Relaxed structures from a DFT study of interstitial H near the interface of Si2N2O on Si(001)

They can include metastable forms and reference structures, such as a clean host or a free molecule. Learned potentials proposed many of the starting structures, and made any amorphous part.

A periodic cell (H9N50O25Si161, net moment 1 μB), relaxed in r2SCAN:
245
Lattice="11.5491 0 0 0 11.5491 0 -0.0578 0.2343 28.0609" pbc="T T T"
O 7.359 7.463 0.111
N 11.329 0.227 0.168
N 3.505 3.346 0.355
Si 9.501 3.903 0.719
Si 6.535 11.486 0.677
Si 1.384 0.344 0.891
Si 5.105 3.705 0.922
Si 5.887 7.638 0.854
Si 1.382 7.783 0.891
Si 9.704 0.096 0.988
Si 10.489 7.81 0.981
Si 2.078 4.03 1.14
Si 1.903 9.818 2.036
Si 5.814 1.815 2.107
Si 9.628 5.873 2.069
Si 5.962 9.646 2.097
Si 5.579 5.72 2.18
Si 9.762 9.672 2.249
Si 9.527 2.061 2.253
Si 1.672 2.095 2.412
Si 1.924 5.993 2.355
Si 7.645 5.823 3.435
Si 3.899 9.763 3.378
Si 3.806 1.924 3.484
Si 7.624 1.994 3.592
Si 11.475 5.786 3.592
Si 7.788 9.621 3.566
Si 0.096 9.755 3.614
Si 11.361 2.051 3.744
Si 3.823 5.936 3.686
Si 3.826 0.052 4.883
Si 3.828 3.889 4.865
Si 7.669 3.948 4.891
Si 7.681 7.708 4.91
Si 11.533 7.774 4.916
Si 3.864 7.903 4.913
Si 7.696 11.585 4.909
Si 11.51 0.082 5.012
Si 11.473 3.96 5.047
Si 5.739 3.947 6.243
Si 1.924 0.08 6.295
Si 5.754 0.068 6.254
Si 9.575 0.055 6.335
Si 1.925 3.906 6.27
Si 9.537 3.95 6.336
Si 1.922 7.793 6.272
Si 5.766 7.81 6.297
Si 9.601 7.759 6.296
Si 1.917 2.007 7.649
Si 5.755 2.02 7.603
Si 1.935 5.837 7.614
Si 5.728 5.849 7.633
Si 9.574 2.007 7.665
Si 9.58 5.853 7.695
Si 1.895 9.707 7.655
Si 5.757 9.731 7.662
Si 9.57 9.685 7.686
Si 3.843 2.034 8.991
Si 7.647 2.02 9.012
Si 11.524 2.012 8.994
Si 0.006 5.813 8.986
Si 3.82 5.829 9.016
Si 7.636 5.848 9.029
Si 3.825 9.724 9.021
Si 11.525 9.7 9.02
Si 7.649 9.732 9.056
Si -0.001 7.735 10.327
Si 3.82 7.765 10.336
Si 3.831 0.138 10.365
Si 7.647 0.133 10.406
Si 11.526 0.104 10.36
Si -0.01 3.909 10.399
Si 3.812 3.914 10.417
Si 7.652 3.915 10.413
Si 7.623 7.777 10.365
Si 9.597 7.733 11.628
Si 9.604 0.117 11.718
Si 1.907 0.176 11.721
Si 1.915 7.77 11.701
Si 5.702 7.754 11.731
Si 5.717 0.145 11.779
Si 1.89 3.907 11.817
Si 5.725 3.9 11.796
Si 9.604 3.9 11.76
Si 9.596 9.662 12.928
Si 5.665 9.71 13.021
Si 1.898 9.757 12.956
Si 5.73 5.833 13.125
Si 1.913 5.879 13.12
Si 9.567 5.867 13.053
Si 9.655 1.987 13.173
Si 1.883 2.005 13.264
Si 5.715 2.029 13.26
Si 7.654 9.561 14.214
Si -0.029 9.824 14.242
Si 11.481 5.987 14.391
Si 3.734 9.762 14.39
Si 7.733 1.945 14.523
Si 3.836 5.828 14.526
Si 7.67 5.788 14.463
Si 3.782 2.025 14.716
Si 11.51 2.028 14.692
Si 11.513 8.008 15.642
Si 7.653 11.383 15.612
Si 3.756 7.84 15.728
Si 7.593 7.756 15.73
Si 7.828 3.897 15.889
Si 0.003 4.181 15.851
Si 11.464 11.464 15.907
Si 3.785 11.528 15.987
Si 3.799 4.026 16.107
Si 9.556 8.214 16.902
Si 5.838 10.684 16.907
Si 1.824 7.925 17.071
Si 5.643 8.172 17.056
Si 5.912 3.647 17.205
Si 9.38 11.112 17.162
Si 9.736 4.413 17.317
Si 1.782 4.691 17.342
Si 1.806 11.232 17.385
O 9.346 0.986 18.042
N 1.674 6.355 18.013
N 1.845 9.496 17.978
N 9.11 9.58 18.053
N 6.131 2.151 18.223
H 10.043 3.34 18.29
O 5.325 7.243 18.415
N 1.026 0.869 18.548
Si 9.775 6.571 18.456
O 1.443 3.651 18.573
N 6.309 4.658 18.617
Si 6.208 0.461 18.736
H 0.043 0.644 18.682
N 8.263 7.135 19.085
Si 1.516 2.268 19.425
Si 5.489 5.943 19.395
Si 3.387 0.246 19.521
Si 8.857 1.463 19.508
Si 6.614 3.221 19.491
Si 8.314 8.828 19.477
N 11.02 7.041 19.64
N 3.206 1.976 19.723
Si 1.122 6.576 19.676
Si 1.63 9.46 19.672
N 4.952 11.22 19.688
N 7.539 0.448 19.89
N 4.073 5.098 19.913
H 7.913 6.65 19.906
O 6.836 9.355 19.942
N 8.203 3.002 20.005
O 0.059 9.652 20.053
N 2.115 7.929 20.321
O 10.119 1.206 20.49
Si 4.007 3.328 20.493
N 2.468 10.702 20.505
O 5.581 2.99 20.742
Si 10.842 8.382 20.728
N 1.34 5.362 20.808
O 6.233 6.431 20.821
Si 5.564 9.991 20.788
N 0.726 2.566 20.977
N 9.226 8.762 20.95
Si 3.023 5.436 21.21
N 4.744 8.58 21.434
Si 7.524 0.308 21.61
Si 10.794 2.119 21.658
Si 8.364 3.25 21.721
N 3.033 3.808 21.783
Si 1.315 3.949 21.791
Si 3.088 8.117 21.779
O 9.963 3.529 21.864
N 6.08 11.091 22.039
H 7.543 4.377 22.148
Si 5.914 7.424 22.1
O -0.021 8.168 22.186
Si 2.42 10.819 22.196
N 8.759 10.961 22.346
N 8.03 1.742 22.518
N 3.1 6.559 22.481
Si 8.695 9.275 22.49
O 3.64 11.734 22.638
N 7.18 8.448 22.741
O 1.082 11.457 22.797
N 2.575 9.285 22.908
Si 5.14 0.31 23.213
N 10.745 1.434 23.257
Si 9.14 0.697 23.436
N 5.191 2.019 23.386
H 6.073 2.509 23.44
N 0.822 4.282 23.453
N 5.399 6.376 23.469
H 6.792 8.773 23.629
Si 11.107 8.062 23.747
Si 0.821 1.077 23.891
O 7.958 6.036 23.869
N 9.739 9.107 23.927
N 2.214 2.107 23.957
Si 3.791 5.964 23.977
N 10.537 6.491 23.95
Si 3.894 2.595 24.289
N 3.509 4.3 24.39
Si 11.331 5.108 24.454
Si 6.537 5.948 24.617
Si 2.213 9.368 24.577
Si 1.911 3.66 24.651
Si 9.217 5.926 24.833
N 0.909 8.219 24.814
N 5.364 11.347 24.82
H 1.816 10.705 24.901
N 8.51 11.54 24.919
N 9.89 4.34 25.027
H 5.183 10.4 25.126
O 6.552 4.445 25.225
Si 9.209 10.014 25.292
N 3.217 6.761 25.403
O 0.578 0.695 25.454
O 3.485 9.277 25.658
O 6.442 7.088 25.783
N 0.646 5.572 25.912
Si 1.523 6.997 25.873
N 4.134 2.088 25.969
Si 5.408 0.966 26.072
N 6.861 1.937 26.145
O 8.082 9.17 26.12
N 9.793 1.719 26.317
N 1.642 3.268 26.322
O 8.92 6.663 26.253
O 10.421 10.475 26.285
Si 8.254 0.964 26.376
Si 9.77 3.413 26.45
Si 10.982 0.464 26.543
Si 6.879 3.605 26.601
Si 7.705 7.684 26.615
Si 3.572 7.953 26.616
Si 2.945 2.451 27.14
Si 0.796 4.432 27.261
N 8.375 3.864 27.365
N 2.013 7.709 27.374
O 5.44 11.651 27.463
O 5.792 4.231 27.581
H 10.021 8.19 27.633
N 10.797 3.956 27.702
O 4.735 8.056 27.7
O 2.401 1.033 27.781
N 8.139 0.281 28.012

A periodic cell (H9N50O25Si161, charge +1), relaxed in r2SCAN:
245
Lattice="11.5491 0 0 0 11.5491 0 -0.0578 0.2343 28.0609" pbc="T T T"
O 7.358 7.467 0.104
N 11.325 0.233 0.169
N 3.499 3.333 0.357
Si 9.49 3.91 0.72
Si 6.536 11.482 0.678
Si 1.382 0.33 0.896
Si 5.1 3.699 0.92
Si 5.894 7.627 0.871
Si 1.362 7.766 0.916
Si 9.699 0.096 0.988
Si 10.476 7.805 0.992
Si 2.074 4.02 1.144
Si 1.899 9.807 2.04
Si 5.815 1.81 2.103
Si 9.62 5.869 2.079
Si 5.964 9.642 2.1
Si 9.524 2.062 2.249
Si 5.583 5.707 2.187
Si 9.757 9.672 2.251
Si 1.671 2.083 2.413
Si 1.92 5.978 2.368
Si 7.643 5.813 3.445
Si 3.899 9.757 3.377
Si 3.808 1.918 3.482
Si 7.624 1.989 3.589
Si 11.471 5.774 3.598
Si 7.787 9.617 3.57
Si 0.093 9.747 3.616
Si 11.358 2.042 3.741
Si 3.826 5.928 3.691
Si 3.829 0.046 4.881
Si 3.833 3.881 4.867
Si 7.67 3.937 4.894
Si 7.682 7.703 4.911
Si 11.533 7.765 4.915
Si 3.866 7.897 4.913
Si 7.698 11.581 4.908
Si 11.511 0.076 5.01
Si 11.474 3.947 5.048
Si 5.742 3.938 6.246
Si 1.926 0.073 6.291
Si 5.757 0.062 6.252
Si 1.928 3.896 6.268
Si 9.54 3.937 6.335
Si 9.603 7.749 6.295
Si 1.924 7.786 6.269
Si 5.768 7.803 6.296
Si 9.577 11.596 6.332
Si 1.923 1.998 7.647
Si 5.761 2.011 7.604
Si 1.939 5.828 7.608
Si 5.735 5.843 7.633
Si 9.58 1.996 7.663
Si 9.586 5.841 7.687
Si 1.899 9.7 7.651
Si 5.762 9.726 7.659
Si 9.576 9.677 7.681
Si -0.019 2.003 8.991
Si 3.848 2.026 8.989
Si 7.656 2.009 9.009
Si 0.011 5.802 8.977
Si 3.823 5.819 9.009
Si 7.649 5.836 9.024
Si -0.019 9.693 9.015
Si 3.83 9.717 9.015
Si 7.657 9.723 9.049
Si 0.005 7.724 10.316
Si 3.827 7.757 10.326
Si -0.017 0.096 10.357
Si 3.839 0.129 10.359
Si 7.66 0.121 10.402
Si -0.004 3.901 10.392
Si 3.82 3.907 10.412
Si 7.661 3.904 10.407
Si 7.643 7.767 10.354
Si 9.613 7.732 11.629
Si 9.615 0.109 11.719
Si 1.915 0.168 11.714
Si 5.72 7.728 11.705
Si 1.919 7.761 11.687
Si 5.728 0.131 11.768
Si 1.896 3.901 11.808
Si 5.736 3.886 11.788
Si 9.612 3.896 11.755
Si 1.909 9.746 12.944
Si 9.624 9.659 12.939
Si 9.573 5.862 13.049
Si 5.695 9.68 12.982
Si 5.75 5.82 13.113
Si 1.925 5.875 13.107
Si 5.722 2.014 13.25
Si 9.656 1.984 13.169
Si 1.893 2 13.253
Si 7.668 9.547 14.199
Si 3.772 9.704 14.335
Si 0.003 9.831 14.265
Si 11.493 5.992 14.376
Si 7.736 1.942 14.522
Si 3.852 5.804 14.505
Si 7.681 5.78 14.467
Si -0.031 2.046 14.678
Si 3.791 1.993 14.702
Si -0.022 8 15.648
Si 7.65 11.372 15.59
Si 3.784 7.809 15.713
Si 7.6 7.755 15.729
Si 0.005 4.193 15.838
Si 7.821 3.89 15.898
Si 3.801 11.451 15.906
Si 11.434 11.501 15.924
Si 3.814 4.007 16.083
Si 9.564 8.231 16.898
Si 5.843 10.692 16.897
Si 1.852 7.86 17.054
Si 5.653 8.178 17.06
Si 5.902 3.673 17.225
Si 1.822 11.134 17.238
Si 9.363 11.126 17.151
Si 9.743 4.408 17.311
Si 1.805 4.642 17.309
O 9.308 1.008 18.004
N 1.694 6.309 18.022
N 1.881 9.453 17.973
N 9.128 9.598 18.071
N 6.094 2.193 18.264
H 10.084 3.361 18.297
Si 9.759 6.574 18.431
O 5.324 7.272 18.437
O 1.486 3.52 18.488
N 1.907 0.662 18.615
N 6.317 4.696 18.629
Si 6.159 0.495 18.723
N 8.272 7.153 19.1
Si 1.724 2.223 19.413
Si 5.51 5.98 19.424
Si 8.858 1.453 19.483
Si 6.652 3.263 19.503
Si 8.296 8.848 19.47
N 11.036 7.06 19.625
N 4.855 11.217 19.618
Si 3.321 0.366 19.706
Si 1.131 6.546 19.666
Si 1.76 9.452 19.659
N 7.51 0.467 19.872
N 3.374 2.068 19.943
H 7.914 6.666 19.916
O 6.821 9.383 19.942
N 8.253 3.007 19.97
N 4.113 5.145 20.003
O 0.06 9.672 20.066
H 11.247 10.557 20.254
O 10.153 1.131 20.438
N 2.078 7.932 20.354
N 2.5 10.651 20.607
Si 4.126 3.419 20.66
O 5.717 3.12 20.842
N 1.34 5.322 20.785
O 6.279 6.48 20.832
Si 10.797 8.282 20.781
Si 5.518 10.014 20.758
N 0.808 2.492 20.932
N 9.226 8.788 20.955
Si 3.004 5.468 21.251
N 4.724 8.59 21.433
Si 7.502 0.336 21.591
Si 10.85 2.07 21.594
Si 8.431 3.265 21.686
O 10.045 3.492 21.773
Si 1.34 3.901 21.79
Si 3.081 8.13 21.832
N 3.057 3.873 21.872
N 6.04 11.134 21.996
H 7.693 4.44 22.123
Si 5.909 7.446 22.114
O -0.014 8.193 22.204
Si 2.431 10.785 22.294
N 8.736 10.979 22.327
N 8.045 1.767 22.487
N 3.048 6.581 22.522
Si 8.674 9.299 22.506
O 3.624 0.192 22.694
N 7.164 8.477 22.758
O 1.07 11.431 22.822
N 2.59 9.265 22.996
Si 5.14 0.332 23.222
N 10.754 1.422 23.211
Si 9.138 0.717 23.419
N 5.17 2.043 23.381
N 0.803 4.259 23.432
H 6.049 2.538 23.45
N 5.378 6.385 23.465
H 6.798 8.778 23.663
Si 11.094 8.072 23.781
Si 0.813 1.087 23.894
O 7.942 6.056 23.858
N 10.527 6.496 23.932
N 9.733 9.128 23.923
N 2.199 2.123 23.954
Si 3.773 5.973 24.003
Si 3.874 2.607 24.308
N 3.489 4.315 24.439
Si 11.315 5.099 24.425
Si 6.524 5.96 24.613
Si 1.884 3.676 24.675
Si 2.195 9.366 24.66
Si 9.202 5.934 24.821
N 5.394 11.355 24.814
N 0.879 8.222 24.859
H 1.784 10.709 24.937
N 8.511 11.563 24.901
N 9.869 4.347 25.008
H 5.226 10.404 25.116
O 6.545 4.458 25.218
Si 9.199 10.037 25.295
O 0.56 0.707 25.448
N 3.209 6.794 25.41
O 3.451 9.305 25.749
O 6.435 7.107 25.772
N 0.673 5.53 25.868
Si 1.515 6.98 25.887
N 4.121 2.073 25.971
Si 5.409 0.967 26.079
N 6.853 1.949 26.14
O 8.069 9.185 26.106
O 8.916 6.682 26.235
N 9.787 1.736 26.312
N 1.625 3.235 26.336
O 10.411 10.491 26.285
Si 8.249 0.98 26.374
Si 9.754 3.431 26.444
Si 10.974 0.481 26.549
Si 6.867 3.617 26.599
Si 7.698 7.698 26.609
Si 3.551 7.949 26.662
Si 2.937 2.431 27.151
Si 0.792 4.416 27.263
N 8.363 3.881 27.359
N 1.991 7.669 27.398
O 5.443 11.646 27.46
O 5.772 4.237 27.571
H 10.02 8.181 27.638
N 10.78 3.983 27.69
O 4.724 8.028 27.73
O 2.403 1.008 27.785
N 8.138 0.285 28.003

A periodic cell (H9N50O25Si161, charge +1), relaxed in r2SCAN:
245
Lattice="11.5491 0 0 0 11.5491 0 -0.0578 0.2343 28.0609" pbc="T T T"
O 7.362 7.465 0.105
N 11.324 0.241 0.17
N 3.499 3.338 0.357
Si 9.489 3.913 0.717
Si 6.537 11.484 0.672
Si 1.381 0.336 0.896
Si 5.101 3.702 0.917
Si 5.9 7.626 0.874
Si 1.365 7.77 0.918
Si 9.698 0.101 0.988
Si 10.478 7.809 0.993
Si 2.073 4.025 1.144
Si 1.899 9.812 2.041
Si 5.815 1.812 2.1
Si 9.622 5.871 2.079
Si 5.966 9.645 2.099
Si 9.524 2.066 2.249
Si 5.588 5.707 2.189
Si 9.758 9.676 2.251
Si 1.671 2.088 2.413
Si 1.922 5.982 2.37
Si 7.646 5.814 3.447
Si 3.901 9.759 3.376
Si 3.809 1.92 3.482
Si 7.623 1.992 3.589
Si 11.473 5.776 3.599
Si 7.788 9.62 3.57
Si 0.094 9.751 3.617
Si 11.358 2.045 3.741
Si 3.828 5.929 3.691
Si 3.831 0.048 4.882
Si 3.835 3.882 4.868
Si 7.672 3.939 4.896
Si 7.684 7.705 4.912
Si 11.534 7.768 4.916
Si 3.868 7.899 4.913
Si 7.7 11.584 4.908
Si 11.513 0.079 5.012
Si 11.476 3.949 5.049
Si 5.745 3.94 6.248
Si 1.929 0.076 6.293
Si 5.759 0.064 6.253
Si 1.93 3.897 6.27
Si 9.542 3.938 6.337
Si 1.926 7.788 6.27
Si 5.77 7.805 6.297
Si 9.605 7.751 6.296
Si 9.579 11.599 6.333
Si 5.764 2.013 7.606
Si 1.942 5.829 7.611
Si 5.737 5.845 7.635
Si 1.927 2.001 7.652
Si 9.583 1.998 7.665
Si 9.588 5.843 7.688
Si 1.902 9.702 7.652
Si 5.764 9.727 7.66
Si 9.578 9.679 7.682
Si -0.017 2.005 8.994
Si 3.854 2.028 8.993
Si 7.658 2.01 9.012
Si 0.013 5.803 8.98
Si 3.827 5.821 9.013
Si 7.651 5.837 9.025
Si -0.017 9.694 9.016
Si 3.833 9.718 9.017
Si 7.659 9.724 9.051
Si 0.007 7.726 10.318
Si 3.83 7.758 10.33
Si -0.014 0.097 10.359
Si 3.843 0.129 10.362
Si 7.662 0.122 10.404
Si -0.002 3.903 10.396
Si 3.828 3.909 10.418
Si 7.664 3.906 10.41
Si 7.645 7.768 10.356
Si 9.615 7.732 11.632
Si 9.617 0.11 11.721
Si 1.918 0.169 11.715
Si 5.724 7.728 11.709
Si 1.921 7.762 11.689
Si 5.732 0.13 11.772
Si 1.901 3.902 11.809
Si 5.744 3.889 11.799
Si 9.613 3.897 11.76
Si 1.913 9.747 12.945
Si 9.627 9.66 12.942
Si 5.701 9.679 12.987
Si 5.76 5.825 13.125
Si 1.931 5.875 13.109
Si 9.575 5.864 13.054
Si 9.656 1.984 13.173
Si 1.897 2.001 13.253
Si 5.728 2.011 13.256
Si 7.674 9.546 14.205
Si 3.776 9.701 14.336
Si 0.006 9.832 14.267
Si 11.497 5.986 14.374
Si 7.739 1.937 14.533
Si 3.857 5.804 14.509
Si 7.692 5.791 14.487
Si 3.793 1.994 14.704
Si -0.028 2.051 14.675
Si -0.001 7.994 15.64
Si 7.651 11.362 15.603
Si 3.795 7.808 15.718
Si 0.002 4.191 15.841
Si 7.621 7.773 15.756
Si 7.816 3.887 15.904
Si 3.804 11.45 15.903
Si 11.442 11.508 15.921
Si 3.81 4.007 16.085
Si 9.607 8.229 16.916
Si 5.84 10.695 16.908
Si 1.861 7.854 17.057
Si 5.659 8.182 17.073
Si 5.894 3.676 17.229
Si 1.829 11.136 17.235
Si 9.377 11.145 17.157
Si 9.736 4.398 17.313
Si 1.8 4.637 17.314
O 9.296 1.027 18
N 1.686 6.305 18.027
N 1.869 9.452 17.965
N 9.246 9.613 18.137
N 6.082 2.199 18.269
H 10.088 3.358 18.302
Si 9.754 6.553 18.44
O 5.317 7.277 18.445
O 1.482 3.515 18.491
N 1.911 0.662 18.607
N 6.308 4.701 18.629
Si 6.146 0.503 18.732
N 8.261 7.157 19.079
H 10.95 9.891 19.249
Si 1.718 2.216 19.418
Si 5.5 5.981 19.43
Si 8.847 1.471 19.484
Si 6.642 3.271 19.508
Si 8.301 8.837 19.495
N 4.843 11.21 19.62
Si 3.305 0.353 19.713
Si 1.121 6.528 19.674
N 11.009 6.994 19.658
Si 1.724 9.439 19.653
N 7.501 0.479 19.871
H 7.887 6.666 19.888
O 6.827 9.391 19.933
N 3.366 2.058 19.952
N 8.241 3.024 19.972
N 4.107 5.143 20.008
O 0.007 9.615 19.986
O 10.128 1.163 20.436
N 2.061 7.925 20.359
N 2.47 10.634 20.601
Si 4.118 3.41 20.666
O 5.709 3.12 20.846
N 1.342 5.311 20.794
O 6.28 6.48 20.833
Si 10.792 8.245 20.795
Si 5.516 10.012 20.757
N 0.806 2.486 20.937
N 9.215 8.741 20.977
Si 3.003 5.462 21.261
N 4.721 8.585 21.424
Si 7.501 0.335 21.59
Si 10.843 2.066 21.592
Si 8.43 3.266 21.691
O 10.043 3.495 21.783
Si 1.34 3.891 21.797
Si 3.077 8.13 21.83
N 3.058 3.868 21.881
N 6.037 11.132 21.992
H 7.688 4.437 22.137
Si 5.906 7.446 22.116
O 0.004 8.227 22.206
Si 2.417 10.781 22.288
N 8.729 10.972 22.325
N 8.042 1.765 22.487
N 3.046 6.582 22.526
Si 8.671 9.295 22.515
O 3.619 0.196 22.656
N 7.149 8.491 22.76
O 1.068 11.419 22.847
N 2.603 9.267 23
Si 5.127 0.333 23.21
N 10.751 1.42 23.212
Si 9.139 0.713 23.414
N 5.163 2.043 23.376
H 6.046 2.533 23.445
N 0.803 4.257 23.437
N 5.377 6.385 23.466
H 6.75 8.841 23.632
Si 11.102 8.086 23.784
Si 0.809 1.086 23.897
O 7.944 6.07 23.853
N 10.536 6.506 23.922
N 9.732 9.128 23.931
N 2.198 2.121 23.958
Si 3.773 5.974 24.007
Si 3.873 2.608 24.308
N 3.489 4.316 24.443
Si 11.318 5.106 24.424
Si 6.528 5.966 24.612
Si 1.884 3.675 24.677
Si 2.208 9.373 24.665
Si 9.207 5.949 24.813
N 5.375 11.357 24.805
N 0.886 8.233 24.862
N 8.509 11.564 24.901
N 9.87 4.36 25.006
H 1.81 10.718 24.951
H 5.21 10.407 25.11
O 6.551 4.462 25.213
Si 9.197 10.04 25.299
N 3.21 6.794 25.413
O 0.561 0.711 25.454
O 6.435 7.107 25.775
O 3.465 9.302 25.753
N 0.67 5.538 25.87
Si 1.516 6.987 25.889
N 4.122 2.077 25.971
Si 5.406 0.968 26.072
N 6.851 1.951 26.135
O 8.064 9.193 26.113
O 8.922 6.695 26.228
N 9.786 1.743 26.309
N 1.624 3.24 26.338
O 10.407 10.497 26.289
Si 8.249 0.985 26.37
Si 9.753 3.439 26.439
Si 10.972 0.487 26.55
Si 6.867 3.62 26.594
Si 7.699 7.702 26.608
Si 3.557 7.946 26.666
Si 2.937 2.436 27.151
Si 0.791 4.423 27.262
N 8.361 3.885 27.357
N 1.994 7.672 27.401
O 5.446 11.644 27.452
O 5.77 4.239 27.566
H 10.023 8.185 27.639
N 10.779 3.989 27.687
O 4.727 8.021 27.736
O 2.404 1.013 27.787
N 8.139 0.291 28.001

A periodic cell (H9N50O25Si161, charge +1), relaxed in r2SCAN:
245
Lattice="11.5491 0 0 0 11.5491 0 -0.0578 0.2343 28.0609" pbc="T T T"
O 7.362 7.474 0.105
N 11.324 0.233 0.174
N 3.499 3.333 0.36
Si 9.49 3.912 0.718
Si 6.537 11.48 0.676
Si 1.382 0.329 0.9
Si 5.102 3.7 0.919
Si 5.9 7.627 0.876
Si 1.358 7.765 0.916
Si 9.698 0.097 0.992
Si 10.473 7.807 0.992
Si 2.074 4.022 1.145
Si 1.897 9.805 2.041
Si 5.814 1.81 2.1
Si 9.619 5.869 2.078
Si 5.963 9.643 2.102
Si 9.523 2.064 2.249
Si 5.587 5.706 2.188
Si 9.755 9.672 2.254
Si 1.669 2.084 2.414
Si 1.919 5.979 2.368
Si 7.644 5.813 3.447
Si 3.897 9.756 3.377
Si 3.807 1.918 3.482
Si 7.622 1.99 3.588
Si 11.469 5.775 3.598
Si 7.785 9.618 3.572
Si 0.091 9.747 3.617
Si 11.356 2.043 3.741
Si 3.825 5.928 3.689
Si 3.826 0.046 4.88
Si 3.83 3.881 4.866
Si 7.668 3.937 4.895
Si 7.68 7.703 4.912
Si 11.53 7.765 4.916
Si 3.864 7.896 4.913
Si 7.696 11.583 4.908
Si 11.509 0.076 5.01
Si 11.472 3.948 5.048
Si 5.74 3.939 6.246
Si 1.923 0.073 6.291
Si 5.754 0.063 6.251
Si 1.925 3.896 6.268
Si 9.538 3.937 6.335
Si 9.601 7.75 6.295
Si 1.921 7.786 6.269
Si 5.766 7.803 6.297
Si 9.575 11.597 6.331
Si 1.919 1.998 7.647
Si 5.758 2.011 7.604
Si 1.935 5.828 7.609
Si 5.731 5.843 7.633
Si 9.578 1.996 7.662
Si 9.583 5.841 7.687
Si 1.895 9.7 7.651
Si 5.759 9.726 7.658
Si 9.573 9.677 7.68
Si 3.845 2.025 8.988
Si 7.653 2.009 9.007
Si 11.526 2.003 8.991
Si 0.006 5.803 8.979
Si 3.819 5.82 9.009
Si 7.645 5.836 9.023
Si 3.827 9.717 9.014
Si 7.653 9.724 9.048
Si 11.526 9.693 9.015
Si -0.001 7.726 10.318
Si 3.822 7.757 10.325
Si -0.022 0.096 10.357
Si 3.835 0.129 10.359
Si 7.656 0.122 10.4
Si -0.01 3.901 10.393
Si 3.815 3.906 10.41
Si 7.658 3.904 10.405
Si 7.638 7.768 10.351
Si 9.605 7.735 11.63
Si 9.61 0.11 11.72
Si 1.91 0.167 11.713
Si 5.717 7.728 11.703
Si 1.914 7.762 11.686
Si 5.725 0.13 11.766
Si 1.891 3.901 11.807
Si 5.732 3.883 11.784
Si 9.606 3.896 11.757
Si 1.903 9.746 12.944
Si 9.616 9.662 12.943
Si 9.565 5.864 13.049
Si 5.695 9.68 12.98
Si 5.747 5.816 13.107
Si 1.919 5.875 13.105
Si 5.721 2.013 13.247
Si 9.649 1.984 13.172
Si 1.886 1.999 13.251
Si 7.661 9.548 14.208
Si 3.771 9.701 14.327
Si -0.004 9.831 14.266
Si 11.485 5.999 14.37
Si 7.729 1.939 14.527
Si 3.85 5.8 14.496
Si 7.672 5.776 14.468
Si 3.787 1.994 14.694
Si 11.513 2.046 14.678
Si 7.646 11.371 15.604
Si 3.789 7.804 15.703
Si 7.599 7.75 15.73
Si -0.028 8.002 15.652
Si -0.01 4.199 15.828
Si 7.815 3.886 15.903
Si 3.8 11.452 15.893
Si 11.424 11.499 15.925
Si 3.806 4.006 16.077
Si 9.558 8.218 16.906
Si 5.831 10.689 16.906
Si 1.861 7.862 17.042
Si 5.652 8.177 17.058
Si 5.89 3.67 17.224
Si 1.824 11.13 17.216
Si 9.359 11.116 17.165
Si 9.737 4.412 17.316
Si 1.793 4.664 17.287
O 9.294 1.004 18.005
N 1.697 6.316 18.018
N 1.919 9.458 17.955
N 9.104 9.586 18.059
N 6.076 2.187 18.272
H 10.085 3.346 18.281
O 5.321 7.276 18.436
O 1.456 3.554 18.475
Si 9.769 6.572 18.454
N 1.933 0.705 18.569
N 6.304 4.693 18.629
Si 6.141 0.489 18.737
N 8.267 7.145 19.102
Si 1.717 2.263 19.385
Si 5.514 5.989 19.424
Si 8.85 1.461 19.48
Si 6.645 3.263 19.504
Si 8.303 8.842 19.477
N 11.029 7.034 19.646
Si 1.628 9.385 19.62
Si 3.328 0.431 19.654
Si 1.121 6.537 19.667
N 4.806 11.192 19.657
N 7.493 0.479 19.877
N 3.374 2.114 19.912
H 7.938 6.666 19.935
O 6.818 9.39 19.931
N 8.244 3.017 19.967
N 4.119 5.157 20.013
O 0.071 9.629 20.007
N 2.137 7.921 20.341
O 10.131 1.174 20.443
N 2.261 10.807 20.605
H 1.355 11.293 20.557
Si 4.134 3.444 20.661
Si 10.835 8.376 20.729
O 5.715 3.119 20.847
N 1.349 5.315 20.787
O 6.274 6.493 20.836
Si 5.542 10.008 20.78
N 0.817 2.485 20.927
N 9.226 8.78 20.95
Si 3.004 5.472 21.257
N 4.723 8.605 21.447
Si 7.52 0.342 21.593
Si 10.843 2.086 21.589
Si 8.434 3.276 21.682
O 10.048 3.514 21.775
Si 1.35 3.897 21.792
Si 3.087 8.109 21.828
N 3.066 3.874 21.879
N 6.06 11.138 22.001
H 7.691 4.447 22.122
Si 5.917 7.455 22.122
O -0.007 8.21 22.186
N 8.745 10.986 22.332
Si 2.429 10.791 22.372
N 8.051 1.778 22.489
N 3.048 6.577 22.535
Si 8.693 9.302 22.491
O 3.656 0.189 22.618
N 7.166 8.496 22.751
O 1.073 11.438 22.872
N 2.609 9.26 22.992
Si 5.158 0.342 23.216
N 10.759 1.442 23.214
Si 9.144 0.724 23.419
N 5.17 2.048 23.386
H 6.047 2.549 23.44
N 0.808 4.25 23.431
N 5.383 6.391 23.47
H 6.789 8.828 23.641
Si 11.102 8.076 23.75
Si 0.804 1.115 23.916
O 7.947 6.069 23.858
N 10.537 6.499 23.926
N 9.739 9.127 23.919
N 2.206 2.126 23.962
Si 3.782 5.974 24.011
Si 3.879 2.614 24.32
N 3.495 4.319 24.449
Si 11.316 5.097 24.414
Si 6.532 5.965 24.616
Si 1.888 3.687 24.685
Si 2.204 9.352 24.67
Si 9.211 5.946 24.817
N 0.887 8.219 24.846
N 5.369 11.358 24.808
H 1.819 10.709 24.927
N 8.514 11.566 24.901
N 9.87 4.353 25.005
H 5.227 10.403 25.109
O 6.549 4.459 25.213
Si 9.203 10.036 25.287
N 3.214 6.795 25.414
O 0.566 0.707 25.463
O 6.437 7.104 25.78
O 3.458 9.299 25.757
N 0.688 5.518 25.854
Si 1.516 6.977 25.881
N 4.125 2.075 25.978
Si 5.409 0.967 26.079
N 6.854 1.948 26.138
O 8.069 9.189 26.101
O 8.923 6.689 26.233
N 9.79 1.74 26.312
N 1.627 3.23 26.341
O 10.411 10.493 26.283
Si 8.252 0.981 26.374
Si 9.755 3.436 26.44
Si 10.972 0.48 26.556
Si 6.868 3.618 26.595
Si 7.703 7.702 26.609
Si 3.552 7.941 26.671
Si 2.938 2.429 27.158
Si 0.794 4.415 27.263
N 8.363 3.883 27.356
N 1.986 7.665 27.396
O 5.449 11.637 27.454
O 5.77 4.236 27.566
H 10.018 8.188 27.639
N 10.78 3.991 27.686
O 4.723 8.021 27.739
O 2.407 1.005 27.791
N 8.14 0.287 28.003
